Calculated properties

Task: estimate the DFT (PBEsol) result for the band of the Si-O stretch of O bonded to Mo and Si (mixed with the Mo-O stretch of O bonded to Mo and Si; rock of CH3 bonded to C; one mode per cell) at the reacting site after the step O-MoCl4* + AlEt3 → O-MoEtCl3* + AlEt2Cl (earlier: MoCl5 binds at O-H and loses Cl as HCl) on α-cristobalite SiO2(101) slab bearing 4.9 single silanols (≡Si-OH) per square nanometer of surface (1.6 nm² surface cell) (remark: not checked against measurements; another conformer than in r2SCAN+rVV10; the product may have lower forms).
Answer: absolute IR intensity A per cell (E-field perpendicular to the surface) 320 km/mol

Q: What does DFT (PBEsol) give for the band of the umbrella of GeH3 bonded to Si (mixed with the umbrella of GeH3 bonded to Ge; one mode per cell) at the reacting site after the step Ge2H6(g) → GeH3* + GeH3* (at the two atoms of one dimer (bare Si and bare Ge)) on Si(001)-(2×1) slab with the remaining surface sites passivated by hydrogen (2.4 nm² surface cell) (remark: not checked against measurements; the product may have lower forms; rough, from few k-points)?
A: The IR intensity per cell summed over both in-plane directions is 7.2 km/mol.